First-principles data

## VNi3 [Pmmn, No. 59], (100) slab, t_film = 8.1 Å
LDA (VWN) results
remark: doubtful: it includes the strain energy of another functional's geometry
surface energy: 2.72 J/m^2

## NaLiSeO4 [I-4, No. 82]
DFT (PBEsol) results
VRH shear modulus G: 9.98 GPa
aggregate Young's modulus Y (VRH): 27.16 GPa
single-crystal elastic constant C11: 49.78 GPa
single-crystal elastic constant C12: 28.15 GPa
single-crystal elastic constant C13: 27.32 GPa

## Au3Cu2 [C2/m, No. 12], (001) slab, t_film = 13.4 Å
r2SCAN meta-GGA results
electronic DOS in a window of about ±0.2 eV centered on the Fermi energy: 0.293 states/eV per atom

## RbTcF6 [R-3m, No. 166]
r2SCAN meta-GGA results
cell length a: 7.662 Å
D_calc: 3.862 g/cc
mean nearest-neighbour distance: 2.006 Å